Simulation summary

amorphous SiO2 with 4.1 OH/nm², band of the Si-O stretch of OH bonded to Si (mixed with the motion of the slab's own bonds; 4 modes per cell) at the reacting site before the step O-H* + SiMe2(NMe2)2 → O-SiMe(NMe2)2* + CH4, 1.5 nm² supercell / PBEsol (remark: one small patch, and a learned potential made the glass) / average length of the stretching bonds: 1.630 Å